Calculated properties

Task: estimate the HSE06 result for Ra₂AmOsO₆ (radium americium osmium oxide) (Fm-3m, No. 225).
Answer: calculated smallest valence-to-conduction band separation at the same k-point 1.39 eV

Q: What does HSE06 give for TlMgUBr₆ (thallium magnesium uranium bromide) (P-31c, No. 163)?
A: The calculated smallest valence-to-conduction band separation at the same k-point is 2.93 eV.

Q: What does HSE06 give for SrFePuO₅ (strontium iron plutonium oxide) (C2/c, No. 15)?
A: The calculated smallest valence-to-conduction band separation at the same k-point is 2.67 eV.

Q: What does HSE06 give for Ag₂(BF₄)F₂ (Pmc2₁, No. 26)?
A: The calculated smallest valence-to-conduction band separation at the same k-point is 0.10 eV.